1. CeMnNi₄ (#216): the RPA on formation and cohesion (on r²SCAN's orbitals) (remark: from α-Mn) formation energy by the RPA -0.332 eV per atom
2. MnCo₂Ga₄(312) surface (#123): DFT-r2SCAN work function 4.30 eV